Relaxed structures from a DFT study of interstitial Mg at the perfect basal screw dislocation in AlN (P63mc)

They can include metastable forms and reference structures, such as a clean host or a free molecule. Learned potentials proposed many of the starting structures, and made any amorphous part.

The host after the guest has left (288 Al and 288 N atoms), relaxed in r2SCAN:
576
Lattice="16.2484 -14.9327 1.5532 16.1962 14.9327 -1.5536 0 0 12.4276" pbc="T T T"
Al 10.129 7.767 -0.708
Al 11.925 10.259 -0.576
N 11.926 7.186 -0.51
N 22.723 7.192 -0.538
Al 11.944 5.289 -0.43
Al 22.721 5.298 -0.417
N 17.33 7.178 -0.361
Al 15.536 7.767 -0.393
Al 20.929 7.778 -0.422
N 15.539 9.66 -0.42
N 20.936 9.674 -0.43
Al 17.332 10.252 -0.376
N 15.542 4.688 -0.295
N 20.93 4.7 -0.304
Al 17.335 5.281 -0.279
N 17.332 12.146 -0.313
Al 15.54 12.736 -0.33
N 11.928 2.188 -0.177
N 22.693 2.198 -0.199
Al 20.914 2.8 -0.152
N 17.326 2.195 -0.104
Al 15.535 2.79 -0.135
N 15.56 -0.301 0.117
N 20.946 -0.3 0.119
Al 17.347 0.295 0.08
Al 22.727 0.308 0.137
Al 11.959 0.287 0.166
N 3.776 2.197 0.174
Al 15.56 -2.2 0.267
Al 20.952 -2.2 0.293
Al 29.07 2.789 0.313
N 11.963 -2.809 0.389
N 22.742 -2.794 0.417
N 10.203 -0.313 0.371
N 26.425 -0.303 0.417
Al 11.959 -4.701 0.516
Al 22.753 -4.691 0.501
Al 10.179 -2.197 0.544
Al 7.442 2.782 0.491
N 7.441 4.678 0.538
Al 26.377 -2.192 0.649
N 10.161 -5.276 0.718
N 26.38 -5.267 0.742
Al 10.151 -7.175 0.763
N 9.214 7.171 0.838
Al 9.225 5.273 0.893
Al 25.426 5.271 0.925
Al 6.536 -4.665 0.99
N 6.526 -2.767 0.993
N 28.162 -2.774 1.037
Al 12.836 7.776 1.049
Al 23.636 7.777 0.991
N 12.838 9.671 0.994
N 25.354 2.171 1.143
N 23.63 4.707 1.138
N 20.026 7.186 1.146
Al 14.636 10.248 1.128
Al 20.028 10.258 1.135
Al 4.734 -2.196 1.182
Al 28.143 0.269 1.216
N 9.179 2.185 1.213
N 12.85 4.689 1.156
Al 14.641 5.283 1.238
Al 20.027 5.29 1.243
N 14.63 7.18 1.16
Al 18.23 7.769 1.187
N 18.234 9.664 1.174
N 14.638 12.14 1.2
Al 6.485 0.322 1.306
Al 23.602 2.809 1.307
N 18.236 4.69 1.287
Al 18.231 12.739 1.253
N 4.723 -0.3 1.369
N 31.794 -0.302 1.375
Al 1.126 0.297 1.436
N 14.63 2.193 1.435
N 20.015 2.198 1.428
Al 12.842 2.794 1.36
Al 18.227 2.791 1.43
Al 20.039 0.299 1.643
N 14.65 -12.745 1.712
Al 18.244 -12.139 1.704
N 12.876 -0.308 1.737
N 18.252 -0.298 1.653
N 23.641 -0.308 1.744
Al 14.654 0.292 1.653
N 14.66 -2.797 1.841
Al 18.255 -2.197 1.801
Al 25.4 0.323 1.815
Al 4.683 2.801 1.767
N 18.259 -10.242 1.854
Al 14.667 -9.657 1.922
Al 20.051 -9.649 1.91
Al 18.256 -7.168 1.926
N 18.258 -5.273 1.906
Al 14.658 -4.693 1.944
Al 20.054 -4.687 1.935
N 20.048 -2.79 1.853
Al 12.869 -2.204 1.909
Al 9.225 0.274 1.913
N 6.44 2.177 1.918
N 28.098 2.183 1.857
N 14.657 -7.763 1.961
N 20.051 -7.756 1.978
Al 23.654 -2.205 1.969
N 12.879 -10.257 2.07
Al 12.859 -7.184 2.081
N 12.866 -5.29 2.063
N 23.667 -5.283 2.079
N 9.239 -2.781 2.147
Al 6.507 5.261 2.079
Al 23.666 -7.182 2.152
N 25.444 -2.78 2.194
N 9.23 -7.764 2.35
Al 9.248 -4.679 2.279
Al 25.458 -4.678 2.262
Al 10.129 7.767 2.399
N 7.451 -5.254 2.526
Al 7.457 -2.186 2.534
N 10.16 4.684 2.499
N 26.36 4.683 2.472
Al 11.925 10.259 2.531
Al 29.097 -2.192 2.63
Al 26.363 2.791 2.554
N 11.926 7.186 2.597
N 22.723 7.192 2.569
N 3.827 -2.781 2.734
N 7.502 -0.288 2.722
Al 11.944 5.289 2.676
Al 22.721 5.298 2.69
N 17.33 7.178 2.746
Al 15.536 7.767 2.714
Al 20.929 7.778 2.685
N 15.539 9.66 2.687
N 20.936 9.674 2.677
Al 17.332 10.252 2.731
N 29.12 -0.307 2.764
Al 10.155 2.8 2.75
N 15.542 4.688 2.812
N 20.93 4.7 2.803
Al 17.335 5.281 2.828
N 17.332 12.146 2.794
Al 15.54 12.736 2.777
Al 30.879 0.288 2.945
N 11.928 2.188 2.929
N 22.693 2.198 2.908
N 2.033 -0.297 2.965
Al 3.811 0.307 2.968
N 17.326 2.195 3.002
Al 15.535 2.79 2.972
Al 20.914 2.8 2.954
N 17.343 -12.738 3.235
N 15.56 -0.301 3.224
N 20.946 -0.3 3.226
Al 17.347 0.295 3.187
Al 22.727 0.308 3.244
Al 15.558 -12.143 3.281
Al 11.959 0.287 3.273
N 3.776 2.197 3.281
Al 17.36 -9.652 3.419
N 17.354 -2.788 3.367
Al 15.56 -2.2 3.374
Al 20.952 -2.2 3.4
Al 29.071 2.789 3.42
N 15.569 -10.249 3.453
N 20.957 -10.235 3.462
N 17.356 -7.757 3.477
Al 15.56 -7.172 3.509
Al 20.958 -7.176 3.543
N 15.563 -5.278 3.497
N 20.96 -5.279 3.503
Al 17.356 -4.685 3.453
N 11.963 -2.809 3.495
N 22.742 -2.794 3.524
N 10.203 -0.313 3.477
N 26.425 -0.302 3.524
Al 11.959 -4.701 3.623
Al 22.753 -4.691 3.607
Al 7.442 2.782 3.598
N 7.441 4.678 3.645
Al 11.952 -9.67 3.665
N 11.944 -7.774 3.651
N 22.753 -7.773 3.687
Al 10.179 -2.197 3.651
N 10.161 -5.276 3.824
N 26.38 -5.267 3.849
Al 26.376 -2.192 3.755
Al 10.151 -7.175 3.87
N 9.214 7.171 3.945
Al 9.225 5.273 4
Al 25.426 5.271 4.031
Al 6.536 -4.665 4.097
N 6.526 -2.767 4.1
N 28.162 -2.774 4.144
Al 23.636 7.777 4.097
N 12.838 9.671 4.101
N 25.354 2.171 4.25
N 23.63 4.707 4.245
Al 12.836 7.776 4.156
Al 14.636 10.249 4.235
Al 20.028 10.258 4.241
Al 4.734 -2.196 4.288
Al 28.143 0.269 4.323
N 9.179 2.185 4.32
N 12.85 4.689 4.263
Al 14.641 5.283 4.345
Al 20.027 5.29 4.35
N 14.63 7.18 4.267
N 20.026 7.186 4.253
Al 18.23 7.769 4.294
N 18.234 9.664 4.281
N 14.638 12.14 4.307
Al 6.485 0.322 4.413
Al 23.602 2.809 4.414
N 18.236 4.69 4.394
Al 18.231 12.739 4.36
N 4.723 -0.3 4.476
N 31.794 -0.302 4.482
Al 1.126 0.297 4.543
N 14.63 2.193 4.542
N 20.015 2.198 4.535
Al 12.842 2.794 4.467
Al 18.227 2.791 4.537
N 14.65 -12.745 4.819
Al 18.244 -12.139 4.811
N 12.876 -0.308 4.844
N 18.252 -0.298 4.76
Al 14.654 0.292 4.76
Al 20.039 0.299 4.75
N 14.66 -2.797 4.948
Al 18.255 -2.197 4.908
N 23.641 -0.308 4.851
Al 25.4 0.323 4.922
Al 4.683 2.801 4.874
N 18.259 -10.242 4.961
Al 14.667 -9.657 5.029
Al 20.051 -9.649 5.017
Al 18.256 -7.168 5.033
N 18.258 -5.273 5.013
Al 20.054 -4.687 5.042
N 20.048 -2.79 4.96
Al 12.869 -2.204 5.015
Al 9.225 0.274 5.02
N 6.44 2.177 5.025
N 28.098 2.183 4.964
N 14.657 -7.763 5.068
N 20.051 -7.756 5.085
Al 14.658 -4.693 5.051
Al 23.654 -2.205 5.076
N 12.879 -10.257 5.177
Al 12.859 -7.184 5.188
N 12.866 -5.29 5.17
N 23.667 -5.283 5.186
Al 6.507 5.261 5.186
Al 23.666 -7.182 5.258
N 9.239 -2.781 5.254
N 25.444 -2.78 5.301
Al 9.248 -4.679 5.386
Al 25.458 -4.678 5.369
N 9.23 -7.764 5.457
Al 10.129 7.767 5.506
N 7.451 -5.254 5.633
Al 7.457 -2.186 5.641
N 10.16 4.684 5.606
N 26.36 4.683 5.578
Al 11.925 10.259 5.638
Al 29.097 -2.192 5.737
Al 26.363 2.791 5.661
N 11.926 7.186 5.703
N 22.723 7.192 5.675
N 3.827 -2.781 5.841
N 7.502 -0.288 5.829
Al 11.944 5.289 5.783
Al 22.721 5.298 5.797
Al 15.536 7.767 5.821
Al 20.929 7.778 5.792
N 15.539 9.66 5.793
N 20.936 9.674 5.784
Al 17.332 10.252 5.838
N 29.12 -0.307 5.871
Al 10.155 2.8 5.857
N 15.542 4.688 5.919
N 20.93 4.7 5.91
Al 17.335 5.281 5.935
N 17.33 7.178 5.853
N 17.332 12.146 5.901
Al 15.54 12.736 5.884
N 11.928 2.188 6.036
N 22.693 2.198 6.015
N 2.033 -0.297 6.072
Al 3.811 0.307 6.075
Al 30.879 0.288 6.052
N 17.326 2.195 6.109
Al 15.535 2.79 6.079
Al 20.914 2.8 6.061
N 17.343 -12.738 6.342
N 15.56 -0.301 6.331
N 20.946 -0.3 6.332
Al 17.347 0.295 6.294
Al 15.558 -12.143 6.387
Al 11.959 0.287 6.38
Al 22.727 0.308 6.351
N 3.776 2.197 6.388
Al 17.36 -9.652 6.526
N 17.354 -2.788 6.474
Al 15.56 -2.2 6.48
Al 20.952 -2.2 6.507
Al 29.07 2.789 6.526
N 15.569 -10.249 6.56
N 20.957 -10.235 6.569
N 17.356 -7.757 6.584
Al 15.56 -7.172 6.616
Al 20.958 -7.176 6.65
N 15.563 -5.278 6.603
N 20.96 -5.279 6.61
Al 17.356 -4.685 6.56
N 11.963 -2.809 6.602
N 22.742 -2.794 6.631
N 10.203 -0.313 6.584
N 26.425 -0.302 6.631
Al 11.959 -4.701 6.73
Al 22.753 -4.691 6.714
Al 7.442 2.782 6.705
Al 11.952 -9.67 6.772
N 11.944 -7.774 6.758
N 22.753 -7.773 6.794
Al 10.179 -2.197 6.758
N 7.441 4.678 6.751
N 10.161 -5.276 6.931
Al 26.376 -2.192 6.863
Al 10.151 -7.175 6.977
N 26.38 -5.267 6.956
Al 9.225 5.273 7.107
Al 25.426 5.271 7.138
N 9.214 7.171 7.051
Al 6.536 -4.665 7.204
N 6.526 -2.767 7.207
Al 23.636 7.777 7.204
N 12.838 9.671 7.208
N 28.162 -2.774 7.251
Al 12.836 7.776 7.263
Al 14.636 10.249 7.341
Al 20.028 10.258 7.348
Al 4.734 -2.196 7.395
Al 28.143 0.269 7.43
N 9.179 2.185 7.427
N 25.354 2.171 7.357
N 12.85 4.689 7.369
N 23.63 4.707 7.352
N 14.63 7.18 7.373
N 20.026 7.186 7.36
Al 18.23 7.769 7.401
N 18.234 9.664 7.388
N 14.638 12.14 7.414
Al 6.485 0.322 7.52
Al 23.602 2.809 7.521
N 18.236 4.69 7.501
Al 14.641 5.283 7.452
Al 20.027 5.29 7.457
Al 18.231 12.739 7.467
N 4.723 -0.3 7.583
N 31.794 -0.302 7.589
Al 1.126 0.297 7.65
N 14.63 2.193 7.649
N 20.015 2.198 7.642
Al 12.842 2.794 7.574
Al 18.227 2.791 7.644
N 14.65 -12.744 7.926
Al 18.244 -12.139 7.918
N 18.252 -0.298 7.867
Al 14.654 0.292 7.867
Al 20.039 0.299 7.857
Al 18.255 -2.197 8.015
N 12.876 -0.308 7.951
N 23.641 -0.308 7.958
Al 25.4 0.323 8.029
Al 4.683 2.801 7.981
N 18.259 -10.242 8.068
Al 14.667 -9.657 8.136
Al 20.051 -9.649 8.124
Al 18.256 -7.168 8.14
N 18.258 -5.273 8.12
Al 20.054 -4.687 8.149
N 14.66 -2.797 8.055
N 20.048 -2.79 8.067
Al 12.869 -2.204 8.122
Al 9.225 0.274 8.127
N 6.44 2.177 8.132
N 28.098 2.183 8.071
N 14.657 -7.763 8.175
N 20.051 -7.756 8.192
Al 14.658 -4.693 8.158
Al 23.654 -2.205 8.183
N 12.879 -10.257 8.284
Al 12.859 -7.184 8.295
N 12.866 -5.29 8.277
N 23.667 -5.283 8.293
Al 6.507 5.261 8.293
Al 23.666 -7.182 8.365
N 9.239 -2.781 8.361
N 25.444 -2.78 8.408
Al 9.248 -4.679 8.492
Al 25.458 -4.678 8.476
N 9.23 -7.764 8.564
Al 10.129 7.767 8.613
N 7.451 -5.254 8.74
Al 7.457 -2.186 8.748
N 10.16 4.684 8.713
N 26.36 4.683 8.685
Al 11.925 10.259 8.745
Al 29.097 -2.192 8.843
Al 26.363 2.791 8.768
N 11.926 7.186 8.81
N 22.723 7.192 8.782
N 3.827 -2.781 8.947
N 7.502 -0.288 8.936
Al 11.944 5.289 8.89
Al 22.721 5.298 8.904
Al 15.536 7.767 8.928
Al 20.929 7.778 8.899
N 15.539 9.66 8.9
N 20.936 9.674 8.891
Al 17.332 10.252 8.945
N 29.12 -0.307 8.978
Al 10.155 2.8 8.964
N 15.542 4.688 9.026
N 20.93 4.7 9.017
Al 17.335 5.281 9.042
N 17.33 7.178 8.96
N 17.332 12.146 9.008
Al 15.54 12.736 8.991
N 11.928 2.188 9.143
N 22.693 2.198 9.122
N 2.032 -0.297 9.179
Al 3.811 0.307 9.182
Al 30.879 0.288 9.159
N 17.326 2.195 9.216
Al 15.535 2.79 9.186
Al 20.914 2.8 9.168
N 17.343 -12.738 9.449
N 15.56 -0.301 9.438
N 20.946 -0.3 9.439
Al 17.347 0.295 9.401
Al 15.558 -12.143 9.494
Al 11.959 0.287 9.487
Al 22.727 0.308 9.458
N 3.776 2.197 9.495
Al 17.36 -9.652 9.633
N 17.354 -2.788 9.581
Al 15.56 -2.2 9.587
Al 20.952 -2.2 9.614
Al 29.07 2.789 9.633
N 15.569 -10.249 9.667
N 20.957 -10.235 9.676
N 17.356 -7.757 9.691
Al 15.56 -7.172 9.723
N 15.563 -5.278 9.71
N 20.96 -5.279 9.717
Al 17.356 -4.685 9.667
N 11.963 -2.809 9.709
N 22.742 -2.794 9.737
N 10.203 -0.313 9.691
N 26.425 -0.303 9.738
Al 20.958 -7.176 9.757
Al 11.959 -4.701 9.837
Al 22.753 -4.691 9.821
Al 7.442 2.782 9.812
Al 11.952 -9.67 9.879
N 11.944 -7.773 9.865
N 22.753 -7.773 9.901
Al 10.179 -2.197 9.865
N 7.441 4.678 9.858
N 10.161 -5.276 10.038
Al 26.376 -2.192 9.969
Al 10.151 -7.175 10.084
N 26.38 -5.267 10.063
Al 9.225 5.273 10.214
Al 25.426 5.271 10.245
N 9.214 7.171 10.158
Al 6.536 -4.665 10.31
N 6.526 -2.767 10.314
Al 23.636 7.777 10.311
N 12.838 9.671 10.315
N 28.162 -2.774 10.358
Al 12.836 7.776 10.37
Al 14.636 10.249 10.448
Al 4.734 -2.196 10.502
Al 28.143 0.269 10.537
N 9.179 2.185 10.534
N 25.354 2.171 10.463
N 12.85 4.689 10.476
N 23.63 4.707 10.459
N 14.63 7.18 10.48
N 20.026 7.186 10.467
Al 18.23 7.769 10.508
N 18.234 9.664 10.495
Al 20.028 10.258 10.455
N 14.638 12.14 10.521
Al 6.485 0.322 10.627
Al 23.602 2.809 10.628
N 18.236 4.69 10.608
Al 14.641 5.283 10.559
Al 20.027 5.29 10.564
Al 18.231 12.739 10.573
N 4.723 -0.3 10.69
N 31.794 -0.302 10.696
N 20.015 2.198 10.748
Al 12.842 2.794 10.681
Al 1.126 0.297 10.757
N 14.63 2.193 10.756
Al 18.227 2.791 10.751
N 14.65 -12.745 11.033
Al 18.244 -12.139 11.025
N 18.252 -0.298 10.974
Al 14.654 0.292 10.974
Al 20.039 0.299 10.964
Al 18.255 -2.197 11.122
N 12.876 -0.308 11.058
N 23.641 -0.308 11.065
Al 25.4 0.323 11.136
Al 4.683 2.801 11.088
N 18.259 -10.242 11.175
Al 14.667 -9.657 11.243
Al 20.051 -9.649 11.231
Al 18.256 -7.168 11.247
N 18.258 -5.273 11.227
N 14.66 -2.797 11.162
N 20.048 -2.79 11.174
Al 12.869 -2.204 11.229
Al 9.225 0.274 11.234
N 6.44 2.177 11.239
N 28.098 2.183 11.178
N 14.657 -7.763 11.282
N 20.051 -7.756 11.299
Al 14.658 -4.693 11.265
Al 20.054 -4.687 11.256
Al 23.654 -2.205 11.29
N 12.879 -10.257 11.391
Al 12.859 -7.184 11.402
N 12.866 -5.29 11.384
N 23.667 -5.283 11.4
Al 6.507 5.261 11.4
Al 23.666 -7.182 11.472
N 9.239 -2.781 11.468
N 25.444 -2.78 11.515
Al 9.248 -4.679 11.599
Al 25.458 -4.678 11.583
N 9.23 -7.764 11.671
N 7.451 -5.254 11.847
N 10.16 4.684 11.82
N 26.36 4.683 11.792
Al 7.457 -2.186 11.855
Al 26.363 2.791 11.875
Al 29.097 -2.192 11.95
N 7.502 -0.288 12.043
N 3.827 -2.781 12.054
N 29.12 -0.307 12.085
Al 10.155 2.8 12.071
N 2.032 -0.297 12.286
Al 3.811 0.307 12.289
Al 30.879 0.288 12.266
N 17.343 -12.738 12.556
Al 15.558 -12.143 12.601
Al 17.36 -9.652 12.739
N 17.354 -2.788 12.688
N 15.569 -10.249 12.774
N 20.957 -10.235 12.783
N 17.356 -7.757 12.797
Al 15.56 -7.172 12.83
N 15.563 -5.278 12.817
N 20.96 -5.279 12.824
Al 17.356 -4.685 12.774
Al 20.958 -7.176 12.864
Al 11.952 -9.67 12.986
N 11.944 -7.773 12.972
N 22.753 -7.773 13.008
